Calculated properties

* calcium zinc platinum oxide CaZnPt3O8 (space group R3m): MACE-MPA-0 (machine-learned potential) min. optical phonon freq. at Γ (imag. as negative) 97.34 cm⁻¹
* Fe-Pt-Ni compound Fe4PtNi3 (space group Cmmm), uniaxially strained by +1% along [010]: PBE lattice parameter along the a axis 5.117 Å, b lattice parameter 7.380 Å, c lattice constant 5.123 Å, calculated density 10.21 g/cm3, average nearest-neighbor distance 2.520 Å, shortest Pt–neighbor distance in the first coordination shell 2.559 Å
* ZrHf3Si8 (space group Cm): PBE (remark: doubtful: it includes the strain energy of another functional's geometry) heat of formation -0.6 eV/atom
* Ge2SiN4 (space group P2_1/m), uniaxially strained by +2% along [100]: PBEsol calculated VBM–CBM gap 2.7 eV
* Co2PAs2Cl (space group P2_1), [001], [010] shear strain component = +3.6%: PBEsol total energy per atom referenced to zero strain 3.960 meV atom⁻¹, shear stress component 2.389 GPa
* Ag-Au-In compound Ag7AuIn4 (space group P-6m2), at a pressure of 8 GPa: SevenNet-l3i5 (machine-learned potential) volume 18 Å^3/atom
* gadolinium orthogallate (space group C2/m): PBE largest local spin magnetic moment μ_spin 6.769 μB
* GeSiC2 (space group R3m): MS2 (remark: doubtful: it includes the strain energy of another functional's geometry) heat of formation 0.3 eV/atom
* Pt6Ge2Si (space group P-6), -2.4% (11-20) biaxial strain: PBEsol average DOS within approximately ±0.2 eV of the Fermi level 0.192 states/eV per atom, total energy per atom referenced to zero strain 6.144 meV atom⁻¹, mean in-plane stress (negative in compression) -2.619 GPa
* Zr2TiGeO8 (space group Cm): r²SCAN volume 13 Å^3/atom
* Sc2B3N5 (space group C2), cell parameters taken from Al2B3N5: PBEsol average nearest-neighbor distance 1.619 Å, Sc-site bond length averaged over the 4 nearest neighbours 1.991 Å
* TiSi (space group Cmmm), +1.2% biaxial strain in the (100) plane: PBEsol min. optical phonon freq. at Γ (imag. as negative) 123.4 cm⁻¹
* TiAlN2 (space group P-4m2), on the lattice of GaAlN2: PBEsol average nearest-neighbor distance 1.909 Å, Ti-site bond length averaged over the 4 nearest neighbours 1.947 Å
* Sn2PtS5Se (space group P3m1), +1% uniaxial strain along [0001], other dimensions held: PBE+D3(BJ) (remark: doubtful) directional harmonic mean hole mass ⟨1/m_h*⟩⁻¹ 1.199 m₀
* titanium zirconium molybdenum carbide Ti2Zr2MoC5 (space group R3m): WC average DOS within approximately ±0.2 eV of the Fermi level 0.259 states/eV per atom
* tantalum ruthenium nitride Ta2RuN3 (space group P-6): PBEsol calculated VBM–CBM gap 0.0 eV
* Hf3Si3N8 (space group R3): HSE06@PBE calculated VBM–CBM gap 4.1 eV
* ordered In0.5Ga0.5Te (space group P4/mmm): r²SCAN heat of formation -0.3 eV/atom
* ordered PtSb0.5As0.5 (space group P-6m2), +1% (0001) biaxial strain: PBEsol lattice parameter along the a axis 4.074 Å, c lattice constant 5.398 Å, calculated density 12.56 g/cm3, average nearest-neighbor distance 2.678 Å, shortest As–neighbor distance in the first coordination shell 2.698 Å, longest As bond length in the first coordination shell 2.698 Å
* NaHP2O6 (space group R32): MACE-MPA-0 (machine-learned potential) heat of formation -1.4 eV/atom
* MoNi (space group P4/mmm): r2SCAN+rVV10 volume 13 Å^3/atom
* metatelluric acid (space group P2_12_12_1), cell parameters taken from H2SeO4: HSE06@PBE calculated direct band gap 3.511 eV
* GeSi5N8 (space group Pm): PBE (remark: without LO-TO splitting) highest phonon wavenumber at q = 0 (without LO–TO splitting) 1017 cm⁻¹
* VSnS3Se (space group P3m1): PBE (remark: doubtful: it includes the strain energy of another functional's geometry) heat of formation -0.5 eV/atom